Calculated properties

Formula	Symmetry	Method	Magnetization M [μB per atom]
YbIn₂Te₄	Cccm, orthorhombic	r²SCAN+rVV10	0.0
YOBr	P4/nmm	r²SCAN+D4	0.0